First-principles data

Compound & Symmetry & System & Functional & Remark & Result \\
\hline
zirconium tin selenide (ZrSnSe4) & #12 & isolated sheet, 1-layer slab & PBE+D3(BJ) & - & mean distance to the closest neighbouring atom 2.702 Å; vertical height h between the lowest and highest atoms 3.227 Å; a-axis lattice constant 3.728 Å; lattice parameter b 6.714 Å \\
arsenopyrite (iron sulfarsenide) & - & (010) surface plane, 8.4 Å thick & DFT-PBEsol & doubtful & mean distance to the closest neighbouring atom 2.180 Å; slab thickness between the outermost nuclei 7.144 Å; shortest interatomic contact 2.076 Å \\
zinc titanium molybdenum oxide (ZnTiMoO6) & #8 & (010) surface plane, 7.3 Å thick & DFT (LDA) & - & mean distance to the closest neighbouring atom 1.800 Å; slab thickness between the outermost nuclei 5.989 Å; shortest interatomic contact 1.693 Å \\
WN2 (tungsten dinitride) & #187 & (11-20) surface plane, 7.2 Å thick & DFT-r2SCAN & - & mean distance to the closest neighbouring atom 1.592 Å; slab thickness between the outermost nuclei 5.725 Å; shortest interatomic contact 1.342 Å \\
HfTiSi4 & F222 & (110) surface, 8.5 Å film & DFT-PBE & - & mean distance to the closest neighbouring atom 2.542 Å; slab thickness between the outermost nuclei 7.720 Å; shortest interatomic contact 2.450 Å \\
HfSn2S5Se & Cm & sheet, 2 layers & PBE+D3(BJ) & - & mean distance to the closest neighbouring atom 2.569 Å; vertical height h between the lowest and highest atoms 9.070 Å; average interlayer distance d 5.916 Å \\
rutile chromium dioxide & #136 & (100) surface plane, 11.0 Å thick & DFT-PBEsol & - & mean distance to the closest neighbouring atom 1.841 Å; slab thickness between the outermost nuclei 10.63 Å; shortest interatomic contact 1.759 Å \\
yttrium scandium nitride (YSc4N5) & #12 & (100) surface plane, 9.3 Å thick & DFT-PBEsol & - & mean distance to the closest neighbouring atom 2.088 Å; slab thickness between the outermost nuclei 7.823 Å; shortest interatomic contact 2.005 Å \\
chromium platinum telluride (CrPtTe2) & #164 & (10-10) surface plane, 10.9 Å thick & DFT-PBEsol & - & mean distance to the closest neighbouring atom 2.719 Å; slab thickness between the outermost nuclei 10.08 Å; shortest interatomic contact 2.685 Å \\
schiavinatoite (BNbO4) & - & (110) surface plane, 4.4 Å thick & DFT-PBEsol & - & mean distance to the closest neighbouring atom 1.581 Å; slab thickness between the outermost nuclei 3.987 Å; shortest interatomic contact 1.479 Å \\
yttrium indium nitride (YInN2) & #141 & (001) surface plane, 11.6 Å thick & DFT-PBEsol & - & mean distance to the closest neighbouring atom 2.287 Å; slab thickness between the outermost nuclei 9.334 Å; shortest interatomic contact 2.244 Å \\
ordered In0.5Al0.5As0.5Sb0.5 & #160 & (11-20) surface plane, 8.7 Å thick & DFT-PBE & - & mean distance to the closest neighbouring atom 2.595 Å; slab thickness between the outermost nuclei 7.755 Å; shortest interatomic contact 2.488 Å \\
scandium gallium nitride (Sc2GaN3) & #139 & (110) surface plane, 6.6 Å thick & DFT-PBEsol & - & mean distance to the closest neighbouring atom 2.122 Å; slab thickness between the outermost nuclei 4.412 Å; shortest interatomic contact 2.031 Å \\
ordered WGe0.5Si1.5 & #38 & (010) surface plane, 6.9 Å thick & DFT-PBEsol & - & mean distance to the closest neighbouring atom 2.536 Å; slab thickness between the outermost nuclei 5.068 Å; shortest interatomic contact 2.467 Å \\
argutite (germania) & - & (001) surface plane, 5.8 Å thick & DFT-PBE & - & mean distance to the closest neighbouring atom 1.819 Å; slab thickness between the outermost nuclei 6.386 Å; shortest interatomic contact 1.819 Å \\
iron nickel sulfide (FeNiS4) & #10 & (110) surface plane, 10.8 Å thick & DFT (LDA) & doubtful & mean distance to the closest neighbouring atom 2.156 Å; slab thickness between the outermost nuclei 9.156 Å; shortest interatomic contact 2.078 Å \\
Bi2O2BrCl & Imma & sheet, 1 layer & r2SCAN+D3(BJ) & - & mean distance to the closest neighbouring atom 2.584 Å; vertical height h between the lowest and highest atoms 5.778 Å; a-axis lattice constant 5.482 Å; lattice parameter b 5.482 Å \\
GaNbO4 (gallium niobate) & #12 & (110) surface plane, 3.6 Å thick & DFT-PBEsol & - & mean distance to the closest neighbouring atom 1.870 Å; slab thickness between the outermost nuclei 2.967 Å; shortest interatomic contact 1.787 Å \\
alpha-copper indium diselenide & - & (110) surface plane, 8.3 Å thick & DFT-PBE & - & mean distance to the closest neighbouring atom 2.442 Å; slab thickness between the outermost nuclei 6.713 Å; shortest interatomic contact 2.341 Å \\
intermetallic Ni3Fe & #139 & (100) surface plane, 7.1 Å thick & DFT-PBE & - & mean distance to the closest neighbouring atom 2.447 Å; slab thickness between the outermost nuclei 5.226 Å; shortest interatomic contact 2.438 Å \\
intermetallic LiIr & #187 & (11-20) surface plane, 6.6 Å thick & DFT-PBEsol & - & mean distance to the closest neighbouring atom 2.566 Å; slab thickness between the outermost nuclei 5.987 Å; shortest interatomic contact 2.504 Å \\
Ga3AsSb2 & #44 & (010) surface plane, 6.4 Å thick & DFT-PBE & - & mean distance to the closest neighbouring atom 2.576 Å; slab thickness between the outermost nuclei 4.820 Å; shortest interatomic contact 2.513 Å \\
intermetallic AgPb & - & (110)-oriented film, approximately 13 Å thick, with Li on the outermost Ag sites & DFT-PBE & - & mean distance to the closest neighbouring atom 3.066 Å; vertical height h between the lowest and highest atoms 10.03 Å; first-neighbor distance from a substitutional site to the film's host atoms 3.062 Å \\
Al2GaAs2P & #156 & (11-20) surface plane, 7.9 Å thick & DFT-r2SCAN & - & mean distance to the closest neighbouring atom 2.382 Å; slab thickness between the outermost nuclei 6.520 Å; shortest interatomic contact 2.316 Å \\